Simulation summary

crystal  space group  case  theory  density of states N(E) averaged over approximately EF ± 0.2 eV [states/eV per atom]
tetragonal intermetallic Sc3AuIn2(101) slab  P4/mmm  12.7 Å film  r2SCAN+SOC  0.632